{"formula": "CaIrO3-type MgSiO₃", "xc": "DFT (r2SCAN)", "bulk modulus [GPa]": 227, "expt.": "bulk modulus = 205.4 GPa (post-perovskite, zero-pressure value from equation-of-state fit to high-pressure data, laser-heated diamond anvil cell)"}